Task: estimate the transition-state theory on RPBE//r²SCAN+rVV10 result for the reaction AsH3(g) → AsH2* + H* (dissociative adsorption) at the two atoms of one dimer (bare Si and bare Si) on clean Si(001)-(2×1) with a subsurface Sb atom under the reaction site (2.36 nm² surface cell) (remark: r2SCAN+rVV10 missed its lab check on barriers; its electronic state is in doubt).
Answer: base-10 logarithm of the per-site rate (s⁻¹, per free site) of barrier crossing from the gas at 1 Torr and 400 °C 0.3, base-10 logarithm of the per-site rate (s⁻¹, per free site) of barrier crossing from the gas at 1 Torr and 600 °C 0.9, base-10 logarithm of the per-site rate (s⁻¹, per free site) of barrier crossing from the gas at 1 Torr and 800 °C 1.2, base-10 logarithm of the per-site rate (s⁻¹, per free site) of barrier crossing from the gas at 1 Torr and 1000 °C 1.5, log10 of the rate constant in s⁻¹ from the adsorbed state at 400 °C 8.6 and log10 of the rate constant in s⁻¹ from the adsorbed state at 600 °C 9.6

Task: estimate the ωB97M-V//ωB97X-D3(BJ) result for gaseous Ni(CO)2 (name: dicarbonylnickel) (remark: unsure, as CCSD(T) disagrees; the double hybrid and the other functionals disagree).
Answer: adiabatic ionization energy (AIE) 7.22 eV

Task: estimate the B2GP-PLYP-D3(BJ)//ωB97X-D3(BJ) result for the gas-phase ion-pair formation e⁻ + MnOBr2 → MnOBr⁺ (rearranged) + Br⁻ + e⁻ (remark: not checked against measurements; spin-contaminated).
Answer: thermodynamic threshold (T = 0 K) 7.95 eV

Task: estimate the RPBE//rev-vdW-DF2 result for the reaction HF* → F* + H* on Mo(110) precovered with 11.6 C per nm² (1.12 nm² cell) (remark: the layer has a lower arrangement that the search missed; the surface itself rearranges; counts from the reactant's rearranged layer; the search may have missed a lower arrangement of the layer; may include a further rebuilding of the surface; any barrier to entering the layer is left out).
Answer: ETS − E(gas-phase reactant) 0.26 eV

Task: estimate the r²SCAN+rVV10 result for a wurtzite AlN(0001) capacitor with short-circuited Al(111) electrodes (film thickness 10 cation planes, face-centered cubic aluminum strained in-plane to match the film, atomically sharp interfaces, single-domain state) (remark: not checked against measurements; an electrode reconstructed).
Answer: normal component of the electric field within the film (negative if directed against the polarisation) 0.4 MV/cm

Q: What does BEEF-vdW on rev-vdW-DF2 geometries give for an ordered monolayer of the phosphonic acid C8H19O3P (R-PO(OH)2 → RPO3H* + H*, R = octyl, H* on a surface anion) on clean (-111) surface of monoclinic ZrO2 (remark: this kind of calculation missed its lab check; at one density or more, a proton has passed between the heads, so the equation gives their average form; at one density or more, protons moved, so the layer isn't quite the equation's product)?
A: The surface coverage giving the lowest energy per molecule, out of 2.25 and 4.51 is 2.25 molecules/nm².

Task: estimate the LAK on r²SCAN geometries result for a Ga atom (bonded to 4 O; 2.87 Å from the defect) at interstitial H (charge -1; as H on metal; nearest metals Ga at 1.8 Å, In at 2.0 Å, Zn at 2.3 Å, Ga at 2.9 Å and In at 3.2 Å) in non-crystalline InGaZnO4 (remark: such values missed their lab check; a learned potential made the glass; usually not the lowest form at this charge; includes a lasting rearrangement of the glass).
Answer: ⁷¹Ga quadrupole coupling constant (C_Q) 16.8 MHz

Q: What does harmonic transition-state theory on r²SCAN+rVV10//rev-vdW-DF2 give for the reaction WOBr* → WO* + Br* on W(110) (remark: the same calculation in rev-vdW-DF2 missed its lab check on barriers)?
A: The log10 k_fwd (s⁻¹) at 200 °C is 6.3, the log10 k_fwd (s⁻¹) at 300 °C is 7.4, the log10 k_fwd (s⁻¹) at 400 °C is 8.2 and the 300 °C reverse rate constant per site at unit coverages, log10(k/s⁻¹) is 11.6.